Calculated properties

r²SCAN gives an O atom (bonded to 1 In and 2 Ga; 2.93 Å from the defect) at an O vacancy holding one H (charge +1; as H on metal; the missing O was bonded to 2 In and 2 Ga; nearest metals In at 1.9 Å, Ga at 2.0 Å, In at 2.1 Å, Ga at 2.9 Å and Ga at 3.6 Å) in amorphous In-Ga oxide (In:Ga = 2:1) (remark: such values missed their lab check; a learned potential made the glass; includes a lasting rearrangement of the glass) an oxygen-17 quadrupolar coupling C_Q of 4.70 MHz and an electric field gradient asymmetry parameter of 0.89.
LAK on r2SCAN geometries gives an O atom (bonded to 2 In and 1 Ga; 3.68 Å from the defect) at interstitial H (charge -1; as H on metal; nearest metals In at 1.7 Å, In at 2.3 Å, Ga at 3.0 Å, In at 3.1 Å and Ga at 3.1 Å) in amorphous indium gallium oxide with an atomic In:Ga ratio of 1:2 (remark: such values missed their lab check; a learned potential made the glass; usually not the lowest form at this charge) an oxygen-17 quadrupolar coupling C_Q of 3.64 MHz.
LAK on r2SCAN geometries gives an O atom (bonded to 2 Ga and 1 Zn at 1.83 to 1.99 Å) (the higher in coupling of 2 such) in amorphous gallium zinc oxide with an atomic Ga:Zn ratio of 2:1 (non-defective cell, melt-quench realization 4) (remark: such values missed their lab check; a learned potential made the glass) an oxygen-17 quadrupolar coupling C_Q of 5.22 MHz.
HSE06 on r2SCAN geometries predicts that an O atom (bonded to 1 Ga and 2 Zn; to 1 Ga and 3 Zn without the defect; 3.28 Å from the defect) at an O vacancy (charge +2; the missing O was bonded to 2 Ga and 2 Zn; nearest metals Ga at 1.9 Å, Zn at 2.2 Å, Zn at 2.3 Å, Ga at 3.3 Å and Zn at 3.6 Å) in amorphous gallium zinc oxide with an atomic Ga:Zn ratio of 1:1 (remark: such values missed their lab check; a learned potential made the glass; includes a lasting rearrangement of the glass; the sign means little, as η is near 1) has an oxygen-17 quadrupolar coupling C_Q of 4.00 MHz.
HSE06 on r2SCAN geometries predicts that an O atom (bonded to 2 Ga and 1 Zn; 3.30 Å from the defect) at an O vacancy holding one H (charge -1; as H on metal; the missing O was bonded to 2 In and 2 Zn; nearest metals In at 2.2 Å, In at 2.3 Å, Zn at 2.4 Å, Ga at 2.9 Å and Zn at 3.0 Å) in amorphous In-Ga-Zn oxide (In:Ga:Zn = 2:1:3) (remark: such values missed their lab check; a learned potential made the glass; it may ionize in a larger cell; metals trap two of the electrons, and in HSE06 such forms are almost never as stable as charge +1) has an oxygen-17 quadrupolar coupling C_Q of 5.69 MHz.
r²SCAN predicts that an O atom (bonded to 2 Ga and 1 Zn; 3.37 Å from the defect) at interstitial H (charge +1; as a hydroxyl; nearest metals Ga at 2.4 Å, Ga at 2.4 Å, Ga at 2.8 Å, Zn at 2.9 Å and Ga at 3.0 Å) in amorphous gallium zinc oxide with an atomic Ga:Zn ratio of 5:1 (remark: such values missed their lab check; a learned potential made the glass) has an oxygen-17 quadrupolar coupling C_Q of 5.16 MHz and an electric field gradient asymmetry parameter of 0.44.
HSE06 on r2SCAN geometries gives an O atom (bonded to 4 Zn; 3.07 Å from the defect) at an O vacancy holding two H (charge 0; as two H on metals; the missing O was bonded to 4 Zn; nearest metals Zn at 1.6 Å, Zn at 2.1 Å, Zn at 2.1 Å, Zn at 2.7 Å and Zn at 3.5 Å) in amorphous gallium zinc oxide with an atomic Ga:Zn ratio of 1:5 (remark: such values missed their lab check; a learned potential made the glass; includes a lasting rearrangement of the glass) an oxygen-17 quadrupolar coupling C_Q of -1.26 MHz.
LAK on r2SCAN geometries predicts that an O atom (bonded to 1 In and 2 Ga at 1.80 to 2.17 Å) in amorphous InGaZnO_x (In/Ga/Zn molar ratio 3/2/1) (non-defective cell, melt-quench realization 7) (remark: such values missed their lab check; a learned potential made the glass) has an oxygen-17 quadrupolar coupling C_Q of 4.00 MHz.